Simulation summary

Zn/O co-substituted wurtzite Al0.67Sc0.33N (8.33% of cation sites Zn, 8.33% of anion sites O), fully relaxed, one Al28Sc16Zn4N44O4 SQS, uniform switching through the layered hexagonal (P6_3/mmc) structure; DFT-PBEsol; P_s = ΔP/2 along the c axis 98.3 μC/cm²